Calculated properties

Calculations on H at an interstitial site in low-density amorphous InGaZnO<sub>4</sub>, ρ = 4.75 g cm⁻³ (charge -1, with H bonded to Ga at 1.72 Å, Zn at 1.73 Å, and 2.73 Å from the nearest O) with r²SCAN (remark: a learned potential made the glass; this method's wavenumbers just missed their lab check) yield a highest H vibrational frequency in the harmonic approximation of 1506 cm^-1 and a net charge on H by Bader partitioning of -0.47 e.